DFT results

- bare m-ZrO2(-111) with adsorbed B2H6, coverage 0.75 per nm², intact: r2SCAN+rVV10 (remark: at best metastable, as a reacted form is lower in r2SCAN+rVV10) shortest bond from adsorbate H to surface Zr 2.38 Å, largest change in B-H bond length on adsorption 0.011 Å